a-SiO2 terminated by OH at an areal density of 4.1 nm⁻², band of the C-H stretch of CH3 bonded to N (2 modes per cell) at the reacting site before the step O-H* + O-SiMe2(NMe2)* → (O)2SiMe2* + HNMe2 (earlier: SiMe2(NMe2)2 binds at O-H and loses NMe2 as HNMe2), slab model with a cell area of 1.5 nm²
functional: PBEsol
remark: one small patch, and a learned potential made the glass
mean length of the stretching bonds: 1.105 Å

H-passivated Si(111) surface with one H bonded to each top-layer Si, band of the Si-H stretch of SiH bonded to three Si (the higher in wavenumber of 2 such; 2 modes per cell) at the reacting site after the step Si-H* + Hf(NEtMe)4 → Si-Hf(NEtMe)3* + HNEtMe, slab model with a cell area of 1.2 nm²
functional: rev-vdW-DF2
remark: the product may have lower forms
mean length of the stretching bonds: 1.503 Å